Calculated properties

1. B2 rubidium chloride: DFT (PBEsol) static dielectric constant κ 7.7 [expt.: RbCl (NaCl type, Fm-3m): static permittivity 5.2]
2. wurtzite magnesium sulphide: DFT (PBE) static dielectric constant κ 6.8 [expt.: MgS (rock salt, Fm-3m): static permittivity 11]
3. NaCl-type barium sulphide, biaxially strained by +1.5% in the (001) plane: DFT (PBE) static dielectric constant κ 16.4 [expt.: unstrained BaS (Fm-3m): static permittivity 11.3]
4. Hf5SiN8 (space group #216): DFT (PBE) (remark: doubtful) static dielectric constant κ 79.5
5. YI3 (yttrium(III) iodide) (space group #162): PBE+D3(BJ) static dielectric constant κ 7.6
6. 3R-MoSSe, biaxially strained by +2% in the (0001) plane: PBE+D3(BJ) static dielectric constant κ 14.9
7. SiSe2 (silicon diselenide) (space group #72), biaxially strained by +1.5% in the (100) plane: PBE+D3(BJ) static dielectric constant κ 6.8
8. ordered Ge0.25Si0.75O2 (space group #65), biaxially strained by +0.8% in the (001) plane: DFT (PBEsol) static dielectric constant κ 12.1